## MoSiC2 [R3m, #160], (11-20) slab, 9.3-Å-thick slab
PBE results
specific surface energy: 1.8 J/m²